Crystal	Space group	Method	Result
In5Bi3	I4/mcm	r2SCAN meta-GGA	hyperbolic bandwidth 0.00 eV; metric chroma (C*) 1; CIE L* 93; CIE a* 0.00; b* value 1; minimum plasma frequency over polarization directions 3.72 eV
black dioptase (CuSiO3)	R-3	Meep, on r²SCAN+U with the gap of HSE06	wire-grid polarisation extinction ratio for 193 nm light 4.6 dB; wire-grid polarizer transmittance at 193 nm 62 %